## the reaction AlH3(N(CH3)3)* → AlH2(N(CH3)3)* + H* on Al/Ni-terminated NiAl(110) precovered with 3.0 (EtCp) per nm², 1.64 nm² cell
optB88-vdW//rev-vdW-DF2 results
remark: the same calculation in rev-vdW-DF2 missed its lab check on clean surfaces' barriers; the clean surface's cell may differ in width
energy of the transition state less that on the clean surface, both relative to the gas: 0.68 eV

## SiH3N(CH3)2(ads) → SiH2N(CH3)2(ads) + H(ads) on Si-terminated IrSi(011), axes b < a < c, at an Ir precoverage of 19.1 nm⁻², periodic surface cell of 1.57 square nanometres
RPBE//rev-vdW-DF2 results
remark: the saddle is mainly another motion than the bond's breaking; the clean surface's value is doubtful
energy of the transition state less that on the clean surface, both relative to the gas: -0.19 eV

## the reaction SiH2Cl2* → SiH2Cl* + Cl* on Co/Si-terminated CoSi(100) precovered with 1.9 (EtCp) per nm², 1.56 nm² cell
rev-vdW-DF2 results
remark: this method missed its lab check on clean surfaces' barriers; the barrier may be too high, as the path starts above the reactants' lowest state; the clean surface's value is doubtful; the clean surface's cell may differ in width
energy of the transition state less that on the clean surface, both relative to the gas: 0.14 eV

## the reaction Ir(C2H4)2(Cp)* → Ir(C2H4)(Cp)* + C2H4* on Ir(111) precovered with 5.0 O per nm², 1.61 nm² cell
RPBE//rev-vdW-DF2 results
remark: the clean surface's value is doubtful
energy of the transition state less that on the clean surface, both relative to the gas: 0.13 eV

## WOF4* dissociation into WOF3* and F* on the Si-terminated (112) surface of tetragonal WSi2 with 5.6 preadsorbed I atoms per nm², periodic surface cell of 1.24 square nanometres
rev-vdW-DF2 results
remark: this method missed its lab check on clean surfaces' barriers; the layer has a lower arrangement that the search missed; the surface itself rearranges; the layer rearranges into a higher form than its reference, and a lower one may exist; may include a further rebuilding of the surface; it binds differently on the clean surface; the clean surface's value is doubtful
energy of the transition state less that on the clean surface, both relative to the gas: 1.21 eV

## the reaction Si3H8* → SiH3SiH2SiH2* + H* on Ni/Si-terminated NiSi(111) precovered with 1.9 Me-amd per nm², 1.54 nm² cell, Me-amd: N,N'-dimethylacetamidinate
rev-vdW-DF2 results
remark: this method missed its lab check on clean surfaces' barriers; the layer rearranges into a higher form than its reference, and a lower one may exist; the search may have missed a lower arrangement of the layer; the saddle is mainly another motion than the bond's breaking; a reactant or product has no intact minimum; the clean surface's cell may differ in width; it binds differently on the clean surface
energy of the transition state less that on the clean surface, both relative to the gas: 0.44 eV

## reaction Ni(CH2CHCH2)(Cp)* → Ni(CH2CHCH2)* + (Cp)* on Ni-terminated δ-Ni2Si(100) (axes b < a < c) precovered with 13.4 Si per nm², periodic surface cell of 1.05 square nanometres
optB88-vdW//rev-vdW-DF2 results
remark: the same calculation in rev-vdW-DF2 missed its lab check on clean surfaces' barriers; DFT didn't follow the whole path; it binds differently on the clean surface
energy of the transition state less that on the clean surface, both relative to the gas: 1.00 eV

## the reaction Rh(EtCp)(cod)* + O* → Rh(cyclo[CCH2CH2CHCHCH2CH2CH])(EtCp)* + OH* on Rh(211) precovered with 7.9 O per nm², 1.78 nm² cell, cod: 1,5-cyclooctadiene
rev-vdW-DF2 results
remark: this method missed its lab check on clean surfaces' barriers; the barrier may be too high, as the path starts above the reactants' lowest state; the surface itself rearranges; it binds differently on the clean surface; the clean surface's cell may differ in width
energy of the transition state less that on the clean surface, both relative to the gas: 3.48 eV

## the reaction SiH2I2* → SiHI2* + H* on Si-terminated MnP-type RhSi(011) (axes b < a < c) precovered with 4.4 PF3 per nm², 1.58 nm² cell
rev-vdW-DF2 results
remark: this method missed its lab check on clean surfaces' barriers; it binds differently on the clean surface; the clean surface's value is doubtful
energy of the transition state less that on the clean surface, both relative to the gas: 1.21 eV

## reaction Ti(N(CH3)2)2Cl2* + Si* → Ti(N(CH3)2)2Cl* + SiCl* on Si-terminated C54-TiSi2(111) precovered with 8.8 Si per nm², periodic surface cell of 1.82 square nanometres
rev-vdW-DF2 results
remark: this method missed its lab check on clean surfaces' barriers; the search may have missed a lower arrangement of the layer; the barrier may be too low, as DFT didn't follow the whole path; it binds differently on the clean surface; the clean surface's cell may differ in width
energy of the transition state less that on the clean surface, both relative to the gas: 0.12 eV

## dissociation of HCN* into CN* and H* on the Si-terminated Mo3Si(110) surface precovered with 17.7 Si atoms/nm², periodic surface cell of 1.35 square nanometres
optB88-vdW//rev-vdW-DF2 results
remark: the same calculation in rev-vdW-DF2 missed its lab check on clean surfaces' barriers; the surface itself rearranges; the search may have missed a lower arrangement of the layer; the clean surface was searched harder than the layer; the saddle is mainly another motion than the bond's breaking
energy of the transition state less that on the clean surface, both relative to the gas: 0.55 eV

## the reaction SiH3N(CH3)2* → N(CH3)2* + SiH3* on Si-terminated NiSi2(111) precovered with 8.7 Cl per nm², 1.15 nm² cell
r2SCAN+rVV10//rev-vdW-DF2 results
remark: the same calculation in rev-vdW-DF2 missed its lab check on clean surfaces' barriers; the surface itself rearranges; it binds differently on the clean surface; the clean surface's value is doubtful
energy of the transition state less that on the clean surface, both relative to the gas: 3.68 eV